{"formula": "Mg3ZnAl3", "sg": "P6_3/m, #176", "case": "(10-11)-oriented surface, thickness t = 7.7 Å", "xc": "DFT (PBEsol)", "work function [eV]": 4.0}
{"formula": "RuPtAl4", "sg": "R-3m, #166", "case": "(11-20)-oriented surface, thickness t = 6.2 Å", "xc": "DFT (PBEsol)", "work function [eV]": 4.4}
{"formula": "Mo2CoB2", "sg": "Immm, #71", "case": "(100)-oriented surface, thickness t = 11.0 Å", "xc": "MS-PBEl", "work function [eV]": 4.3}
{"formula": "Ti2CuAl4", "sg": "R3m, #160", "case": "(11-20)-oriented surface, thickness t = 5.6 Å", "xc": "DFT (r2SCAN)", "work function [eV]": 3.9}
{"formula": "DyNi2Ge2", "sg": "I4/mmm", "case": "(100) surface, 8.1 Å film", "xc": "DFT (r2SCAN)", "work function [eV]": 4.2}
{"formula": "ordered BaPd3Ga0.5Al0.5", "sg": "R-3, #148", "case": "(11-20)-oriented surface, thickness t = 13.3 Å", "xc": "hybrid DFT (HSE06)", "work function [eV]": 3.5}
{"formula": "NiCuIn4", "sg": "P4/mmm, #123", "case": "(101)-oriented surface, thickness t = 3.6 Å", "xc": "DFT (r2SCAN)", "remark": "doubtful", "work function [eV]": 4.1}
{"formula": "AuAsTe", "sg": "Cm, #8", "case": "(010)-oriented surface, thickness t = 4.0 Å", "xc": "HSE03+SOC", "work function [eV]": 3.9}
{"formula": "Mg4Pt2GaSi", "sg": "P-6m2, #187", "case": "(11-20)-oriented surface, thickness t = 4.3 Å", "xc": "hybrid DFT (HSE06)", "work function [eV]": 3.9}
{"formula": "Nb3VTe8", "case": "antimony-for-tellurium substitution (Sb_Te) (next to 2 Nb and 1 V) in a sheet, 12.5% Sb doping", "xc": "BEEF-vdW", "remark": "not the ground state; doubtful", "work function [eV]": 4.9}
{"formula": "TbPtP", "sg": "P-6m2, #187", "case": "(11-20)-oriented surface, thickness t = 4.1 Å", "xc": "PBEsol+SOC", "work function [eV]": 4.0}
{"formula": "VIrCoAl", "sg": "F-43m", "case": "(110) surface, 4.2 Å film", "xc": "hybrid DFT (HSE06)", "remark": "doubtful", "work function [eV]": 4.7}
{"formula": "TiNbCN", "sg": "I4_1md, #109", "case": "(110)-oriented surface, thickness t = 4.6 Å", "xc": "BEEF-vdW", "work function [eV]": 3.9}
{"formula": "Sc4ZrPd5", "sg": "P4/mmm", "case": "(101) surface, 9.5 Å film", "xc": "SG4", "work function [eV]": 3.6}
{"formula": "Pt3Pd", "sg": "P6_3/mmc, #194", "case": "(0001)-oriented surface, thickness t = 4.6 Å", "xc": "HISS", "remark": "doubtful", "work function [eV]": 5.6}
{"formula": "LaPdGaAl2", "case": "(100) film, ~9 Å thick ({100} of the parent tetragonal lattice), outermost Al replaced by Tl", "xc": "hybrid DFT (HSE06)", "work function [eV]": 4.0}
{"formula": "TiMo2Al2", "case": "(100) film, ≈10-Å-thick layer, indices in the ordered crystal's lattice basis", "xc": "HISS", "work function [eV]": 4.2}
{"formula": "LaIr2B2C", "sg": "I4/mmm, #139", "case": "(100)-oriented surface, thickness t = 5.8 Å", "xc": "DFT (r2SCAN)", "work function [eV]": 4.2}
{"formula": "VRuAg2", "sg": "P4/nmm, #129", "case": "(101)-oriented surface, thickness t = 8.6 Å", "xc": "SCAN+rVV10", "work function [eV]": 4.5}
{"formula": "Sr2MgAg", "sg": "P4/mmm, #123", "case": "(110)-oriented surface, thickness t = 8.3 Å", "xc": "mBEEF", "work function [eV]": 2.6}
{"formula": "V2GaC", "sg": "R-3m, #166", "case": "(11-20)-oriented surface, thickness t = 7.3 Å", "xc": "DFT (PBEsol)", "work function [eV]": 3.9}
{"formula": "TiCoGe", "case": "(10-10) film, roughly 10 angstroms thick, using the ordered phase's crystallographic axes, outermost cobalt atoms replaced by palladium", "xc": "vdW-DF-C09", "work function [eV]": 4.8}
{"formula": "Zr4Ru", "sg": "I4/m, #87", "case": "(100)-oriented surface, thickness t = 11.7 Å", "xc": "rev-vdW-DF2", "work function [eV]": 3.8}
{"formula": "Sc6CN2", "sg": "C2/m, #12", "case": "(100)-oriented surface, thickness t = 6.9 Å", "xc": "DFT (PBEsol)", "work function [eV]": 2.8}